Within HSE06 + SOC, the GaSb–In<sub>0.375</sub>Al<sub>0.625</sub>As<sub>0.375</sub>Sb<sub>0.625</sub> heterointerface, coherently strained to (001)-oriented GaSb is found to have a CBO (second layer relative to the first layer) of 0.166 eV, a VBO (first layer relative to the second layer) of 0.437 eV, a computed band gap of the first layer of 0.589 eV and a computed band gap of the second layer of 1.19 eV.

Within HSE06 + SOC, MgS/Cd0.125Mg0.875S0.9375Se0.0625 on Cd0.125Mg0.875S0.9375Se0.0625(001) is found to have a CBO (second layer relative to the first layer) of -0.304 eV, a VBO (first layer relative to the second layer) of -0.226 eV, a computed band gap of the first layer of 4.48 eV and a computed band gap of the second layer of 3.95 eV.

CaZrO3/La0.5Y0.5Sc0.5Lu0.5O3 on PrScO3(001) was studied in a dielectric-dependent hybrid + SOC (remark: this method failed a lab check: barrier for electrons), where its CBO (second layer relative to the first layer) equals 1.16 eV.

the InP<sub>0.125</sub>As<sub>0.875</sub>–Al<sub>0.625</sub>In<sub>0.375</sub>As heterointerface, coherently strained to (001)-oriented InP was studied in HSE06 + SOC, where its CBO (second layer relative to the first layer) equals 0.804 eV, its VBO (first layer relative to the second layer) equals 0.360 eV, its computed band gap of the first layer equals 0.447 eV and its computed band gap of the second layer equals 1.61 eV.